Simulation summary

Q: What does r2SCAN+D3(BJ) give for AlGa3Se3Te [P3m1] (+1.5% biaxial strain in the (0001) plane)?
A: The strain energy is 3.928 meV/atom and the average in-plane normal stress (+ tensile, − compressive) is 1.626 GPa.

Task: estimate the rev-vdW-DF2 result for Hf3PtSe8 [P1] (-3% biaxial strain in the (001) plane, other dimensions held).
Answer: strain energy 13.99 meV/atom and average in-plane normal stress (+ tensile, − compressive) -3.317 GPa